| compound | space group | system | method | remark | result |
|---|---|---|---|---|---|
| zinc-blende GaAs | F-43m | Sn on Ga's site next to interstitial H, charge +1, spin 1/2, about C3v symmetry, nucleus: Sn with 4 As at 2.60 to 2.95 Å, part of the defect and with the most spin | DD-PBE0 on HSE06 geometries | this charge is never the stable one | net spin on the atom (in its Voronoi cell) 0.293 electrons |
| α-cristobalite SiO2(101) surface with 4.9 single silanol groups per nm² | - | band of the O-H stretch of weakly hydrogen-bonded OH bonded to Si (the higher in wavenumber of 2 such; 2 modes per cell) at the reacting site before the step O-H* + Ru(EtCp)(dmpd) → O-Ru(dmpd)* + EtCpH (dmpd = 2,4-dimethylpentadienyl), A_cell = 1.6 nm² | GGA-PBEsol | not checked against measurements | infrared intensity (per cell, field normal to the surface) 3.4 km/mol |
| initially bare Si0.5Ge0.5(100), with buckled dimers (p(2×2)), after adsorbing 6.5 O per nm² | - | removal of one surface atom as Si(g), 1.23 nm² cell | RPBE//r²SCAN+rVV10 | not checked against measurements; a rebuilt layer, which a real surface needn't reach; an upper bound; one random arrangement of the alloy | removal energy (at the easiest site found, with any ligands taken from the surface) 5.48 eV |
| reaction H2* → 2 H* on Ru/Si-terminated CsCl-type RuSi(110) precovered with 6.2 P per nm² | - | lateral cell area: 0.97 nm² | harmonic transition-state theory on r²SCAN+rVV10//rev-vdW-DF2 | the same calculation in rev-vdW-DF2 missed its lab check on clean surfaces' barriers | log10 of the forward rate constant in s⁻¹ (200 °C) 3.7; log10 of the forward rate constant in s⁻¹ (300 °C) 4.9; log10 of the forward rate constant in s⁻¹ (400 °C) 5.8; log10 of the backward rate constant in s⁻¹ (300 °C, per site at unit coverages) 6.5; log10 of the reaction probability per collision from the gas (300 °C) -6.7 |
| corundum (aluminum oxide) | - | Pt interstitial defect (Pt_i), charge +1, spin 1/2, about C1 symmetry, nucleus: O with 4 Al at 1.91 to 2.03 Å and 1 Pt at 2.31 Å, 2.31 Å from the atom with the most spin | DD-PBE0 on HSE06 geometries | - | isotropic ¹⁷O hyperfine coupling a -62.0 MHz; axial ¹⁷O hyperfine coupling b (A∥ = a + 2b) -13.7 MHz; quadrupole coupling eQVzz/h of ¹⁷O 1.58 MHz; net spin on the atom (in its Voronoi cell) 0.082 electrons |
| oxygen vacancy near the Al2O3/In0.5Ga0.5As(110) interface | - | 2.5 Å into the amorphous Al2O3 from interface 2, the lower (110) face of In0.5Ga0.5As against Al2O3, at a site bonded to 3 Al, Fermi level at the VBM of In0.5Ga0.5As, against O2 molecules | r²SCAN | one site in one model; not converged with the cell's size; not checked against measurements | formation energy (charge +1) 6.35 eV; formation energy (charge 0) 5.59 eV |
| amorphous In-Ga oxide (In:Ga = 1:5) | - | O atom (bonded to 3 Ga; 3.00 Å from the defect) at an O vacancy holding two H (charge +2; as one H on metal and a hydroxyl; the missing O was bonded to 3 Ga; nearest metals Ga at 1.8 Å, Ga at 2.1 Å, Ga at 2.1 Å, Ga at 3.1 Å and Ga at 3.6 Å) | r²SCAN | such values missed their lab check; a learned potential made the glass | quadrupole coupling C_Q of ¹⁷O 2.42 MHz; field-gradient asymmetry η 0.31 |
| clean monoclinic HfO2(001) slab | - | reacted hexafluoroacetylacetone (enol) (split into C5HF6O2 (on Hf and O) and H (on O)), surface coverage 0.95 nm⁻² | r²SCAN on r²SCAN+rVV10 geometries | the surface is metastable, as it has a lower form; other products may be lower | shift of the vacuum level by the adsorbate (relative to the adsorbate-free surface) 0.61 eV |
| hydroxylated anatase TiO2(001), with 4.7 terminal OH per nm² | - | N atom (bonded to 2 C and Si, and to Ti of the surface) of intact adsorbed trimethyl(pyrrolidino)silane, coverage 0.78 per nm² | PBEsol ΔSCF on r²SCAN+rVV10 geometries | its lab check passed, but had no case like this; the real surface's full reconstruction is left out; at best metastable, as a reacted form is lower | core-level N 1s binding energy (from the vacuum level of the adsorbate-free surface, calibrated to one measured line) 403.99 eV |
| reaction NiCp(NO)* → Ni(cyclo[CCHCHCHCH])(NO)* + H* on Al/Ni-terminated NiAl(110) precovered with 22.4 Ni per nm² | - | lateral cell area: 0.94 nm² | harmonic transition-state theory on RPBE//rev-vdW-DF2 | the surface itself rearranges; the layer rearranges into a higher form than its reference, and a lower one may exist; may be too fast, as any rise to the separated fragments isn't counted | log10 of the reaction probability per collision from the gas (300 °C) 0.0 |
| Au (gold) | Fm-3m | Cu substituting for Au at the (111) coherent twin boundary | r²SCAN (VASP) | - | Bader charge of Cu (on the site nearest the fault plane) 0.5 e; shortest Cu-Au distance (on the site nearest the fault plane) 2.863 Å; displacement of Cu off its site (on the site nearest the fault plane) 0.00 Å; Bader charge of Cu (far from the fault) 0.5 e; shortest Cu-Au distance (far from the fault) 2.857 Å; displacement of Cu off its site (far from the fault) 0.00 Å |
| In-Ga-Zn oxide (amorphous, 5:1:3 metal atomic ratio) | - | O atom (of a hydroxyl; neighbours In at 2.12 Å (which has 5 O), In at 2.25 Å (6 O), In at 2.44 Å (6 O); H at 1.042 Å; 1.04 Å from the defect) at interstitial H (charge +1; as a hydroxyl; nearest metals In at 2.6 Å, In at 2.6 Å, In at 2.7 Å, In at 2.7 Å and In at 2.8 Å) | HSE06 ΔSCF on r²SCAN geometries | a learned potential made the glass; without the cell's charged background, about 0.2 eV higher per unit of positive charge | core-level O 1s binding-energy shift (relative to its element's mean in the defect-free film) 1.00 eV |
| m-zirconium dioxide | - | Cl–Sc defect pair (ClO–ScZr), charge +1, spin 1/2, on the O site with 3 Zr at a mean 2.09 Å, about C1 symmetry, nucleus: Zr with 7 O at 2.04 to 2.27 Å, 2.18 Å from the atom with the most spin | r²SCAN on HSE06 geometries | this charge is never the stable one; the isotropic part is numerically unsure by about 3 MHz; the isotropic part lacks core polarization; in a test radical the isotropic part was over 25% off the all-electron value | isotropic ⁹¹Zr hyperfine coupling a 8.12 MHz |
| O vacancy near the interfaces of HfO2 over SiO2 on Si(110) | - | 0.4 Å into the amorphous SiO2 from interface 3, the second interface of SiO2 with HfO2, total charge 0, reaction: Si-Si + H2 → Si-H + H-Si | RPBE | one path at one site in one model; not checked against measurements | reverse barrier 2.30 eV |
| ordered ZnSe0.25S0.75 | P-43m | substitutional Li impurity at the Zn site (LiZn), ordered alloy | r²SCAN | - | distance from the Li atom to its nearest neighbour, S (charge 0) 2.35 Å; displacement of the Li atom from the lattice site (charge 0) 0.14 Å |
| Ta (tantalum metal) | Im-3m | interstitial hydrogen atom at a ⟨100⟩-type edge dislocation, slip vector ⟨100⟩ on (011), line sense along ⟨011⟩, one defect per 9.3 Å of dislocation length | GGA-PBEsol | the same calculation in r2SCAN missed its lab check | binding energy to the dislocation (positive if they attract) 0.29 eV |
| dissociation of adsorbed Ir(hfac)(CO)2 into adsorbed Ir(CF3C(O)CC(CF3)O)(CO)2 and adsorbed H on Ir(211) carrying 2.2 preadsorbed Si atoms per nm² | - | 1.82 nm² cell, hfac: hexafluoroacetylacetonate | harmonic transition-state theory on RPBE//rev-vdW-DF2 | may be too fast, as any rise to the separated fragments isn't counted | log10 of the forward rate constant in s⁻¹ (200 °C) 3.9; log10 of the forward rate constant in s⁻¹ (300 °C) 5.7; log10 of the forward rate constant in s⁻¹ (400 °C) 6.9; log10 of the reaction probability per collision from the gas (300 °C) -6.9 |
| aqueous cleavage of the Si-C bond of Si(OH)2F-CH2SiH3 (a cluster model of SiC or SiCO) by HF with H3O⁺ | - | associative mechanism, 3 additional explicit waters, preformed etchant complex at 1 mol/L | ωB97M-V/SMD//B3LYP-D4 | this method missed its lab check; the change with temperature is unreliable | Gibbs energy barrier at 80 °C (largest rise from the reactants or any minimum reached first) 160.6 kJ/mol; log10 of the Eyring rate per bond in s⁻¹ (80 °C, 1 mol/L of preassociated etchant) -10.9 |
| N,H-codoped polar orthorhombic HfO2 (Pca2_1) with N on 3.12% and H on 3.12% of the anion sites | - | stress-free Hf32O60N2H2 supercell, uniform polarization switching with interchange of the polar and nonpolar layers | GGA-PBEsol | not checked against measurements; another path to the same state is lower | switching barrier 113.3 meV per formula unit |
| amorphous Ga-Zn oxide (Ga:Zn = 1:2) | - | Zn atom (neighbours O at 1.89, 1.90 and 1.99 Å; nearest metal Ga at 3.02 Å; 4.55 Å from the defect) at an O vacancy with one H 2.1 Å away (charge 0; as H on metal; the missing O was bonded to 1 Ga and 3 Zn; the metals nearest to the vacant site are Ga at 1.7 Å, Zn at 2.1 Å, Zn at 2.4 Å, Zn at 2.4 Å and Zn at 3.3 Å) | r²SCAN | not checked against measurements; a learned potential made the glass; it may ionize in a larger cell; the isotropic part lacks core polarization; this form is never the stable one in HSE06 | isotropic ⁶⁷Zn hyperfine coupling 31.3 MHz; principal ⁶⁷Zn hyperfine value (smallest in size) 30.7 MHz; principal ⁶⁷Zn hyperfine value (middle in size) 31.1 MHz; principal ⁶⁷Zn hyperfine value (largest in size) 32.2 MHz |
| reaction MoH2(EtCp)2* + H* → MoH(EtCp)2* + H2* on Mo(110) precovered with 9.1 H per nm² | - | lateral cell area: 1.75 nm² | harmonic transition-state theory on RPBE//rev-vdW-DF2 | an adsorbate's ring lies on the surface, and has nearly left its metal; the barrier may be too high, as the path starts above the reactants' lowest state; may be too fast, as any rise to the separated fragments isn't counted | log10 of the forward rate constant in s⁻¹ (200 °C, per site at unit coverages) -11.8; log10 of the forward rate constant in s⁻¹ (300 °C, per site at unit coverages) -7.4; log10 of the forward rate constant in s⁻¹ (400 °C, per site at unit coverages) -4.3 |
| gas-phase dissociative ionization e⁻ + Mo(acac)3 → Mo(acac)2 + acac⁺ (rearranged) + 2 e⁻ | - | acac: acetylacetonato | B2GP-PLYP-D3(BJ)//ωB97X-D3(BJ) | not checked against measurements | thermochemical threshold energy at 0 K 12.56 eV |
| Ge(111) surface with each topmost Ge atom bonded to one H atom | - | etch step (*Ge)SiF3 + HF(g) + H2O(g) → *GeH + H2O(g) + SiF4(g) (HF breaking the last Si-Ge back bond, with H2O as the proton's relay), 1.25 nm² slab model | transition-state theory on rev-vdW-DF2//r²SCAN+rVV10 | r2SCAN+rVV10 missed its lab check on barriers; other bonds change too | log10 of the rate constant of crossing the barrier in s⁻¹ (from the adsorbed state, 25 °C) -4.5; log10 of the rate constant of crossing the barrier in s⁻¹ (from the adsorbed state, 250 °C) 2.1; log10 of the rate constant of crossing the barrier in s⁻¹ (from the adsorbed state, 600 °C) 5.5 |
| In-Ga-Zn oxide (amorphous, 5:1:6 metal atomic ratio) | - | O atom (bonded to 1 In, 1 Ga and 1 Zn; 2.95 Å from the defect) at an O vacancy holding two H (charge +2; as one H on metal and a hydroxyl; the missing O was bonded to 4 Zn; nearest metals Zn at 1.9 Å, Zn at 1.9 Å, Zn at 2.0 Å, Zn at 2.0 Å and Ga at 3.6 Å) | LAK on r²SCAN geometries | such values missed their lab check; a learned potential made the glass | quadrupole coupling C_Q of ¹⁷O 4.52 MHz |
| oxygen interstitial close to the amorphous La2O3/amorphous SiO2 interface | - | a-La2O3 side, 3.3 Å from interface 1, nearest neighbors 3 La and 1 O (q = 0), 4 La (q = -2) | HISS | one site in one model; the defect moves or rebonds away from this site; not converged with the cell's size; the same calculation in HSE06 missed its lab check | effective correlation energy U (charge -1) -1.02 eV |
| MoP (molybdenum phosphide) | P-6m2 | Mn_i diffusion | r²SCAN | - | Bader charge of Mn (in the lowest state) 0.09 e; magnetic moment of Mn (in the lowest state) 1.87 μB; relaxation volume (in the lowest state) 14.8 Å³; shortest Mn-P distance (in the lowest state) 2.09 Å; shortest Mn-Mo distance (in the lowest state) 2.48 Å |
| non-polar orthorhombic (Pbcn) Hf0.5Zr0.5O2 with Sc on 12.5% of the cation sites and W on 6.25% of the cation sites | - | stress-free, one quasi-random Hf13Zr13Sc4W2O64 cell | r²SCAN | not checked against measurements | shortest edge of the pseudocubic cell 4.918 Å; middle edge of the pseudocubic cell 5.217 Å; longest edge of the pseudocubic cell 5.733 Å |
| InAlP2 in space group P-4m2 doped to 6.8×10²⁰ cm⁻³ with Te on the P sublattice (3.12% of sites) | - | ordered alloy, neutral dopants in a periodic supercell, undoped r2SCAN lattice parameters | r²SCAN | not checked against measurements; rough, as the carriers share unlike valleys | mean linear lattice strain if the cell were freed 0.328 %; lattice strain along c if the cell were freed 0.650 %; lattice strain perpendicular to c if the cell were freed 0.167 %; linear lattice strain per dopant density 4.83 Å³; calculated change in the band gap from the dopants' lattice strain alone 0.001 eV |
| amorphous indium gallium oxide with an atomic In:Ga ratio of 2:1 | - | O atom (neighbours Ga at 2.00 Å (which has 5 O), In at 2.03 Å (5 O), In at 2.22 Å (6 O); 2.71 Å from the defect) at an O vacancy (charge 0; the missing O was bonded to 2 In and 1 Ga; nearest metals In at 1.7 Å, Ga at 1.9 Å, In at 2.4 Å, In at 3.4 Å and In at 3.4 Å), spectrum broadened by 1 eV, photon energies calibrated using the experimental ZnO peak | LAK with a full core hole on r²SCAN geometries | such values missed their lab check; a learned potential made the glass; it may ionize in a larger cell | onset of the O K-edge absorption (where the cross-section reaches 0.25 Mb) 530.89 eV; centroid of the O K-edge absorption (over 528 to 548 eV) 538.20 eV; peak energy of the O K-edge absorption (1st of 3 peaks) 533.3 eV; peak energy of the O K-edge absorption (2nd of 3 peaks) 537.6 eV; peak energy of the O K-edge absorption (3rd of 3 peaks) 545.3 eV |
| AlSc | Pm-3m | freestanding (110) thin film (t = 3.1 nm), 13 atomic layers thick, [001] transport direction, T = 300 K | r²SCAN | not checked against measurements | ballistic conductance per width 15.6 G₀/nm; ballistic conductance per cross-sectional area 0.391 ×10¹⁵ S/m²; ratio to the bulk's ballistic conductance per area 1.03; ratio to the bulk's conductivity (at the same constant relaxation time) 0.931 |
| In-Ga-Zn oxide (amorphous, 3:1:2 metal atomic ratio) | - | In atom (bonded to 5 O; 2.84 Å from the defect) at an O vacancy with one H 4.0 Å away (charge -1; as H on metal; the missing O was bonded to 2 In and 2 Zn; the metals nearest to the vacant site are In at 1.3 Å, In at 1.7 Å, In at 2.8 Å, Zn at 3.8 Å and Ga at 3.8 Å) | r²SCAN | such values missed their lab check, which had only other elements; a learned potential made the glass; metals trap two of the electrons, and in HSE06 such forms are almost never as stable as charge +1 | quadrupole coupling C_Q of ¹¹⁵In 436 MHz; field-gradient asymmetry η 0.32 |
| the reaction Ru(Me-amd)2(CO)2* → Ru(Me-amd)2(CO)* + CO* on Ru(0001) precovered with 7.5 O per nm² | - | 1.59 nm² cell, Me-amd: N,N'-dimethylacetamidinate | RPBE//rev-vdW-DF2 | the barrier may be far too high, as the path may not begin at the reactant's lowest pose; the clean surface was searched harder than the layer | energy of the transition state less that on the clean surface, both relative to the gas 2.08 eV |